Calculated properties

With LDA on r2SCAN+rVV10 geometries, we obtain for a freestanding (011)-oriented HfO₂ thin film 4 cation layers thick, cut from the ferroelectric orthorhombic Pca2_1 phase (bulk P ∥ c, 1×2 cell, 1 × (O²⁻ addition at the +P face, O²⁻ removal at the −P face) per 74 Å² cell, ±P as cut) (remark: not checked against measurements; the film left that phase as it relaxed, and what it became depends on the search; the bare film is only metastable) a (E − E_bare)/N for N charge pairs placed on the film's surfaces of -3.031 eV.
Calculations on a metal with a share of the trapped electrons at interstitial H (charge -1; with two electrons trapped on metals) in amorphous Ga-Zn oxide (Ga:Zn = 2:1) with HSE06 on r2SCAN geometries (remark: such values missed their lab check; a learned potential made the glass; some sites aren't minima in HSE06; most sites include a lasting rearrangement of the glass) yield an average absolute value of e²qQ/h (C_Q) for ⁷¹Ga at 39 such sites occupied by gallium of 27.8 MHz, a ⁷¹Ga QCC magnitude (C_Q), min. of 39 sites where the metal is Ga of 12.9 MHz, a ⁷¹Ga nuclear quadrupole coupling constant C_Q (largest absolute value, 39 sites with Ga in that position) of 51.9 MHz, a site-to-site variation (1σ) in the magnitude of the ⁷¹Ga nuclear quadrupole coupling constant C_Q among 39 gallium sites of 8.9 MHz, a mean absolute quadrupolar coupling constant C_Q (e²qQ/h) of ⁷¹Ga over the 34 sites with 3 O neighbours of 26.7 MHz and a mean absolute quadrupolar coupling constant C_Q (e²qQ/h) of ⁷¹Ga over the 3 sites with 4 O neighbours of 26.3 MHz.